Computed values

Within r2SCAN+rVV10 and r2SCAN, Ga2Se3 (gallium(III) selenide) (I4_1md, #109) is found to have a maximum e33 over all directions of 0.09 C/m2, a max. longitudinal piezo coefficient d of 1.7 pC/N, a maximum piezoelectric strain constant in shear of 3.6 pC/N, a hydrostatic charge coefficient dh (absolute value) of 1.4 pC/N, a maximum longitudinal g coefficient of 23.1 mV m/N and a highest thickness coupling coefficient k_t² of 0.2 %. Tb3CuSnS7 (P6_3, #173) was studied in DFT (r2SCAN), where its maximum e33 over all directions equals 0.90 C/m2, its max. longitudinal piezo coefficient d equals 21.0 pC/N, its maximum piezoelectric strain constant in shear equals 22.8 pC/N, its hydrostatic charge coefficient dh (absolute value) equals 6.6 pC/N, its maximum longitudinal g coefficient equals 141 mV m/N and its highest thickness coupling coefficient k_t² equals 7.6 %. Within r2SCAN and HSE06, La3NiAlS7 (P6_3, #173) is found to have a maximum e33 over all directions of 1.56 C/m2, a max. longitudinal piezo coefficient d of 57.3 pC/N, a maximum piezoelectric strain constant in shear of 60.2 pC/N, a hydrostatic charge coefficient dh (absolute value) of 16.5 pC/N, a maximum longitudinal g coefficient of 227 mV m/N and a highest thickness coupling coefficient k_t² of 19.9 %. Within r2SCAN and HSE06, MgZn2MnS4 (I-42m) is found to have a maximum e33 over all directions of 0.22 C/m2, a max. longitudinal piezo coefficient d of 3.1 pC/N, a maximum piezoelectric strain constant in shear of 6.0 pC/N, a hydrostatic charge coefficient dh (absolute value) of 0.0 pC/N, a maximum longitudinal g coefficient of 44.8 mV m/N and a highest thickness coupling coefficient k_t² of 0.6 %. Ba4BiAsO (I4mm, #107) was studied in r2SCAN+rVV10 and r2SCAN, where its maximum e33 over all directions equals 0.31 C/m2, its max. longitudinal piezo coefficient d equals 6.1 pC/N, its maximum piezoelectric strain constant in shear equals 5.7 pC/N, its hydrostatic charge coefficient dh (absolute value) equals 2.4 pC/N, its maximum longitudinal g coefficient equals 42.0 mV m/N and its highest thickness coupling coefficient k_t² equals 1.0 %. CuZn2WO6 (P1, #1) was studied in r2SCAN and HSE06, where its maximum e33 over all directions equals 2.19 C/m2, its max. longitudinal piezo coefficient d equals 20.7 pC/N, its maximum piezoelectric strain constant in shear equals 56.8 pC/N, its hydrostatic charge coefficient dh (absolute value) equals 28.9 pC/N, its maximum longitudinal g coefficient equals 57.6 mV m/N and its highest thickness coupling coefficient k_t² equals 4.4 %. Within r2SCAN+rVV10 and r2SCAN, YAuTe2 (Cm, #8) is found to have a maximum e33 over all directions of 0.92 C/m2, a hydrostatic charge coefficient dh (absolute value) of 20.2 pC/N and a highest thickness coupling coefficient k_t² of 9.8 %. Within DFT (r2SCAN), Ba2Y3Si2O8F5 (Pba2, #32) is found to have a maximum e33 over all directions of 0.61 C/m2, a max. longitudinal piezo coefficient d of 8.7 pC/N, a maximum piezoelectric strain constant in shear of 9.5 pC/N, a hydrostatic charge coefficient dh (absolute value) of 3.2 pC/N, a maximum longitudinal g coefficient of 99.2 mV m/N and a highest thickness coupling coefficient k_t² of 3.8 %. AgGa5Se4S4 (P-42m, #111) was studied in DFT (r2SCAN), where its maximum e33 over all directions equals 0.11 C/m2, its max. longitudinal piezo coefficient d equals 2.2 pC/N, its maximum piezoelectric strain constant in shear equals 4.3 pC/N, its hydrostatic charge coefficient dh (absolute value) equals 0.0 pC/N, its maximum longitudinal g coefficient equals 25.8 mV m/N and its highest thickness coupling coefficient k_t² equals 0.2 %. Within DFT (r2SCAN), BaZrGe2O7 (C2, #5) is found to have a maximum e33 over all directions of 0.40 C/m2, a max. longitudinal piezo coefficient d of 4.9 pC/N, a maximum piezoelectric strain constant in shear of 14.1 pC/N, a hydrostatic charge coefficient dh (absolute value) of 3.3 pC/N, a maximum longitudinal g coefficient of 36.0 mV m/N and a highest thickness coupling coefficient k_t² of 1.1 %. Cd4Be3Si3O12Te (P-43n, #218) was studied in DFT (r2SCAN), where its maximum e33 over all directions equals 0.23 C/m2, its max. longitudinal piezo coefficient d equals 2.2 pC/N, its maximum piezoelectric strain constant in shear equals 3.9 pC/N, its hydrostatic charge coefficient dh (absolute value) equals 0.0 pC/N, its maximum longitudinal g coefficient equals 31.3 mV m/N and its highest thickness coupling coefficient k_t² equals 0.4 %. Within r2SCAN+rVV10 and r2SCAN, Sb3AsS6 (Pmc2_1, #26) is found to have a maximum e33 over all directions of 0.69 C/m2, a hydrostatic charge coefficient dh (absolute value) of 5.4 pC/N, a maximum longitudinal g coefficient of 52.0 mV m/N, a highest thickness coupling coefficient k_t² of 0.8 %, a largest effective transverse piezoelectric coefficient of a clamped film of 1.02 C/m2 and an energy-harvesting figure of merit FOM_max of 1.5 GPa. Cu2In2O5 (Pna2_1, #33) was studied in r2SCAN and HSE06, where its maximum e33 over all directions equals 0.05 C/m2, its max. longitudinal piezo coefficient d equals 0.2 pC/N, its maximum piezoelectric strain constant in shear equals 0.4 pC/N, its hydrostatic charge coefficient dh (absolute value) equals 0.4 pC/N, its maximum longitudinal g coefficient equals 1.7 mV m/N and its highest thickness coupling coefficient k_t² equals 0.0 %. GaAlS3 (Cmc2_1, #36) was studied in r2SCAN+rVV10 and r2SCAN, where its maximum e33 over all directions equals 0.28 C/m2, its hydrostatic charge coefficient dh (absolute value) equals 1.4 pC/N, its highest thickness coupling coefficient k_t² equals 0.6 %, its largest thickness-shear coupling k² equals 1.8 %, its largest effective transverse piezoelectric coefficient of a clamped film equals 0.32 C/m2 and its energy-harvesting figure of merit FOM_max equals 1.1 GPa. Within r2SCAN and HSE06, Gd3MgAlS7 (P6_3, #173) is found to have a maximum e33 over all directions of 1.08 C/m2, a max. longitudinal piezo coefficient d of 13.6 pC/N, a maximum piezoelectric strain constant in shear of 13.2 pC/N, a hydrostatic charge coefficient dh (absolute value) of 7.2 pC/N, a maximum longitudinal g coefficient of 92.5 mV m/N and a highest thickness coupling coefficient k_t² of 8.1 %. Within DFT (r2SCAN), CuCo4InSe8 (F-43m, #216) is found to have a maximum e33 over all directions of 0.24 C/m2, a max. longitudinal piezo coefficient d of 2.3 pC/N, a maximum piezoelectric strain constant in shear of 3.9 pC/N, a hydrostatic charge coefficient dh (absolute value) of 0.0 pC/N, a maximum longitudinal g coefficient of 14.4 mV m/N and a highest thickness coupling coefficient k_t² of 0.2 %.